First-principles data

1. CrNi in P4/mmm: DFT-LDA formation energy 0.0 eV/atom
2. HgMn4STe4 in R3m: HSE (remark: not the ground state) formation energy -0.7 eV/atom